Computed values

Ge(100)-(2×1), with one Br on each dimer atom, etch step (*Ge)2(*GeBr)GeBr + Br(g) → Ge-Br-Ge, with the radical bridging the two atoms whose bond has parted (Br• breaking the Ge-Ge dimer bond), 1.28 nm² cell by r2SCAN+rVV10 (remark: this method missed its lab check on barriers; a barrierless path may exist; semilocal DFT tends to lower or remove radicals' barriers; the saddle may be that of another motion; without the halogen atom's spin-orbit coupling) → transition-state energy relative to the separated reactants -0.30 eV
S-doped GaAlAs₂ (P-4m2, 1.56% of As sites substituted, 3.4×10²⁰ cm⁻³), ordered alloy, periodic array of neutral dopants, at the undoped r2SCAN lattice, no spin-orbit coupling by LAK on r2SCAN geometries (remark: not checked against measurements) → undoped-host Γ-valley offset E_Γ − E_c 0.144 eV, doping-induced change in the conduction valley offset E_Γ − E_c -0.033 eV, energy of the conduction-band valley on the Γ→M line at 0.94 of its length relative to the CB minimum, undoped host 0.248 eV, change on doping in the energy of the conduction valley at 0.94 of the way from Γ to M relative to the band edge 0.031 eV
Ir (space group Fm-3m), randomly placed Nb atoms on Ir sites, 12.0 per 100 lattice sites by DFT (PBEsol) → electronic density of states at the Fermi energy, N(E_F) 0.82 states/(eV atom)
Ti₂AlC (space group P6₃/mmc, no. 194), Au atom occupying an Al lattice site by DFT (r2SCAN) → q_Bader(Au) -1.95 e, μ(Au) 0 μB, defect relaxation volume 0.9 Å³, minimum Au-Ti distance 2.89 Å, minimum Au-Al distance 3.02 Å
niobium(III) nitride (NbN) (space group P-6m2, no. 187), Bi atom occupying a Nb lattice site, rich limits set by the pure elements or spontaneous vacancies, ignoring other compounds by optB86b-vdW on r2SCAN geometries (remark: not checked against measurements) → Bi impurity formation energy in the Nb-rich limit, referenced to bulk Bi 6.59 eV, Bi impurity formation energy in the N-rich limit, referenced to bulk Bi 3.92 eV
elementary step SiH₂I₂* + * → SiHI₂* + H* on Mo₅Si₃(110) with Si termination by harmonic transition-state theory on rev-vdW-DF2 (remark: this method missed its lab check on barriers; it probably has a faster way to split; further bonds break past the saddle) → log10 of the forward rate coefficient in s⁻¹ at 200 °C 5.2, log10 of the forward rate coefficient in s⁻¹ at 300 °C 6.6, log10 of the forward rate coefficient in s⁻¹ at 400 °C 7.6, log10 of the reverse rate constant in s⁻¹ at 300 °C, per site at unit coverages 2.8, log10 of the reactive sticking coefficient at 300 °C 0.0
monoclinic zirconium(IV) oxide (space group P2₁/c, no. 14), Pd atom occupying a Zr lattice site, charge -1, spin 1/2, about C1 symmetry, nucleus: Zr with 7 O at 2.00 to 2.32 Å, 3.94 Å from the atom with the most spin by DD-PBE0 on HSE06 geometries (remark: hardly checked against measurements for such a metal; the isotropic part lacks core polarization) → anisotropic component (A∥ − A_iso)/2 of the ⁹¹Zr hyperfine tensor -1.37 MHz
bare Si(100), with buckled dimers (p(2×2)), band of the C-C stretch of CH3 bonded to C (mixed with the rock of CH3 bonded to C; the highest in wavenumber of 3 such; 3 modes per cell) at the reacting site after the step Hf(NEtMe)4 → Hf(NEtMe)3* + NEtMe*, 1.2 nm² cell by rev-vdW-DF2 (remark: not checked against measurements; the product may have lower forms) → out-of-plane IR intensity per cell 5.9 km/mol
hydroxylated wz-ZnO(0001) (5.6 μ-OH nm⁻²), surface Zn atom (bonded to 4 O, and to O of the adsorbate; 1.1 Å below the adsorbate-free surface's top heavy atom; one of 4 alike) beside reacted HCOOH (split into OH (on Zn) and CHO (on O and Zn)), coverage 0.92 per nm² by PBEsol ΔSCF on r2SCAN+rVV10 geometries (remark: the slab has an unscreened polarization field; the slab's own field lowers the top's lines by roughly 0.2 eV against the substrate's; other products may be lower) → XPS chemical shift of Zn 2p3/2 from the substrate component 0.07 eV
amorphous In-Ga-Zn oxide (In:Ga:Zn = 1:2:1), O atom (bonded to 2 In and 2 Zn; 3.31 Å from the defect) at an O vacancy holding one H (charge +1; as H on metal; the missing O was bonded to 1 In and 2 Ga; nearest metals Ga at 1.6 Å, Ga at 2.8 Å, In at 2.8 Å, In at 2.9 Å and Zn at 3.2 Å) by DFT (r2SCAN) (remark: not checked against measurements; a learned potential made the glass; without the cell's charged background, about 0.2 eV higher per unit of positive charge; with the core hole its sign may differ) → initial-state oxygen 1s core-electron binding energy minus its mean value in the film without defects -0.29 eV, O 1s binding energy shift in the initial-state approximation, relative to the same atom without the defect 0.12 eV
a free-standing (010) film of 6 cation layers cut from polar orthorhombic (Pca21) HfO2, polar axis c, 2×1 cell, bare, doped with 2 Al for Hf and 1 O vacancy per 53 Å² cell, dopants in the middle layers by LDA on r2SCAN+rVV10 geometries (remark: not checked against measurements; the doped film is only metastable) → energy of solution with corundum consumed and monoclinic HfO₂ released 0.733 eV per Al
silicon carbodiimide nitride (Si₂CN₄) (space group Aea2, no. 41), W atom occupying a Si lattice site by hybrid DFT (HSE06) (remark: spin-orbit coupling matters here, and is left out; less sure for a partly filled d or f shell; a charge may not be stable; the carriers may be the host's own; the host's gap may be too narrow) → (−3/−4) defect level above the top of the valence band 5.65 eV, (−3/−4) defect level below the bottom of the conduction band 0.14 eV